Calculated properties

Within PET-MAD-S 1.6 (machine-learned potential), SrAl4S7 (C2/c) (-2% uniaxial strain along [010]) is found to have an energy relative to the unstrained cell of 1.839 meV/atom and a uniaxial stress, positive in tension of -1.226 GPa.
CsBrF2 (R-3m, #166) (biaxially strained by +0.75% in the (0001) plane) was studied in DFT (PBEsol), where its energy relative to the unstrained cell equals 0.202 meV/atom and its mean in-plane stress, positive in tension equals 0.184 GPa.
Within HSE06 hybrid DFT, Rh3Ir (Pm-3m, #221) is found to have a lowest optical phonon at the zone centre (negative if imaginary) of 169.2 cm⁻¹.
MgRhF6 (R-3, #148) was studied in PET-OMat-S (machine-learned potential), where its volume equals 13.2 Å³ per atom.